First-principles data

Within r2SCAN, an O atom (bonded to 1 In, 1 Ga and 1 Zn; 2.31 Å from the defect) at interstitial H (charge +1; as a hydroxyl; nearest metals In at 2.6 Å, In at 2.7 Å, In at 2.7 Å, Zn at 2.9 Å and Ga at 2.9 Å) in amorphous oxide with a metal composition of In:Ga:Zn = 5:1:6 (remark: such values missed their lab check; a learned potential made the glass; includes a lasting rearrangement of the glass) is found to have a ¹⁷O QCC (C_Q) of 4.18 MHz and an asymmetry η<sub>Q</sub> of the quadrupole coupling tensor of 0.03. the aqueous oxidation of the Si-Si bond of SiH(OH)-SiH2 in the ring SiH(OH)(SiH2)5 (a cluster model of amorphous silicon) by HO2⁻ (multistep oxidation in 1 M etchant with 3 extra explicit solvent waters) was studied in ωB97M-V/SMD//B3LYP-D4 (remark: this method missed its lab check; the change with temperature is unreliable), where its free energy of activation ΔG<sub>act</sub> (80 °C, max. rise from reactants or any prior minimum) equals 31.5 kJ/mol and its common logarithm of the transition-state theory (TST) rate per bond per second in 1 molar etchant at 80 °C equals 8.2.